## Li₂CaGeO₄ (lithium calcium germanate) (space group #121), -1.5% (001) biaxial strain, out-of-plane dimension fixed
SevenNet-l3i5 (machine-learned potential) results
energy relative to the unstrained cell: 4.066 meV/atom
mean in-plane stress, positive in tension: -3.960 GPa

## Pt₄S₃Se₃Te₂ (space group #6), +3% axial strain in the [100] direction
PBE+D3(BJ) results
energy relative to the unstrained cell: 2.186 meV/atom
uniaxial stress, positive in tension: 1.148 GPa

## awaruite (Ni₃Fe), +2% (001) biaxial strain, out-of-plane dimension fixed
CHGNet 0.3.0 (machine-learned potential) results
energy relative to the unstrained cell: 6.552 meV/atom
mean in-plane stress, positive in tension: 5.102 GPa

## CaTaNb₂O₆ (calcium tantalum niobium oxide) (space group #38), (100) plane strained biaxially by -3%
CHGNet 0.3.0 (machine-learned potential) results
energy relative to the unstrained cell: 24.95 meV/atom
mean in-plane stress, positive in tension: -9.299 GPa

## C14 Laves phase Fe₂Ti, (112̄0) plane strained biaxially by -1%
MACE-MPA-0 (machine-learned potential) results
energy relative to the unstrained cell: 2.101 meV/atom
mean in-plane stress, positive in tension: -2.626 GPa

## rock-salt lead(II) selenide, (001) plane strained biaxially by +1%
PET-MAD-S 1.6 (machine-learned potential) results
energy relative to the unstrained cell: 2.258 meV/atom
mean in-plane stress, positive in tension: 1.168 GPa

## Zn8S7Se (space group Pm), -1.5% uniaxial strain along [010]
DFT (PBE) results
energy relative to the unstrained cell: 1.381 meV/atom
uniaxial stress, positive in tension: -1.327 GPa

## PtPdAu6 (space group P4/mmm), +2.4% biaxial strain in the (001) plane
EAM (force field) results
energy relative to the unstrained cell: 4.730 meV/atom
mean in-plane stress, positive in tension: 1.767 GPa

## Ni2Cu3 (space group C2/m), +1.5% biaxial strain in the (100) plane, other dimensions held
EAM (force field) results
energy relative to the unstrained cell: 5.508 meV/atom
mean in-plane stress, positive in tension: 4.896 GPa

## CuGe₃Te₄ (space group #65), +0.8% axial strain in the [001] direction
CHGNet 0.3.0 (machine-learned potential) results
energy relative to the unstrained cell: 0.102 meV/atom
uniaxial stress, positive in tension: 0.163 GPa

## spinel GeFe₂O₄, (110) plane strained biaxially by +1.2%
MACE-MPA-0 (machine-learned potential) results
energy relative to the unstrained cell: 2.141 meV/atom
mean in-plane stress, positive in tension: 2.568 GPa

## HfZrC2 (space group P4/mmm), -1.5% uniaxial strain along [100]
PET-OMAD-S (machine-learned potential) results
energy relative to the unstrained cell: 2.978 meV/atom
uniaxial stress, positive in tension: -5.201 GPa

## InGaSe2, sheet, +1% biaxial strain in its plane
BLYP results
energy relative to the unstrained cell: 1.399 meV/atom
mean in-plane stress, positive in tension: 0.610 N/m

## TlSbPF (space group #160), -1.5% axial strain in the [11̄00] direction
rev-vdW-DF2 results
energy relative to the unstrained cell: 0.687 meV/atom
uniaxial stress, positive in tension: -0.651 GPa

## zinc silicate phase II, (001) plane strained biaxially by -3%
DFT (PBEsol) results
energy relative to the unstrained cell: 6.133 meV/atom
mean in-plane stress, positive in tension: -2.819 GPa

## ZnSiN2 (space group R3m), -1.6% biaxial strain in the (0001) plane
DFT (PBE) results
energy relative to the unstrained cell: 7.366 meV/atom
mean in-plane stress, positive in tension: -6.503 GPa

## Ba3ZrTi2O9 (space group P4mm), -1% biaxial strain in the (001) plane
SevenNet-l3i5 (machine-learned potential) results
energy relative to the unstrained cell: 1.973 meV/atom
mean in-plane stress, positive in tension: -2.209 GPa

## SnGeSi₄ (space group #2), -1% axial strain in the [010] direction
MACE-MPA-0 (machine-learned potential) results
energy relative to the unstrained cell: 0.748 meV/atom
uniaxial stress, positive in tension: -1.029 GPa

## TlSbO2 (space group P4mm), -2.25% biaxial strain in the (001) plane, other dimensions held
PBE+D3(BJ) results
energy relative to the unstrained cell: 11.79 meV/atom
mean in-plane stress, positive in tension: -4.467 GPa

## ordered CdSe₀.₅Te₀.₅ (space group #166), strained +1.5% in shear between [11̄00] and [0001]
PET-MAD-S 1.6 (machine-learned potential) results
energy relative to the unstrained cell: 0.545 meV/atom
shear stress: 0.453 GPa

## α-NaAlO2 (space group R-3m), -1.2% biaxial strain in the (0001) plane
PBE+D3 results
energy relative to the unstrained cell: 3.508 meV/atom
mean in-plane stress, positive in tension: -5.093 GPa

## YFe2B2 (space group I4/mmm), -1.5% biaxial strain in the (100) plane
MACE-MPA-0 (machine-learned potential) results
energy relative to the unstrained cell: 5.663 meV/atom
mean in-plane stress, positive in tension: -4.867 GPa

## GaAlN2 (space group P3m1), +1.5% biaxial strain in the (10-10) plane, other dimensions held
DFT (PBEsol) results
energy relative to the unstrained cell: 6.814 meV/atom
mean in-plane stress, positive in tension: 6.602 GPa

## SrZrO3 (space group Imma), -2.4% biaxial strain in the (001) plane
PET-OMat-S+D3(BJ) (machine-learned potential) results
energy relative to the unstrained cell: 14.37 meV/atom
mean in-plane stress, positive in tension: -7.119 GPa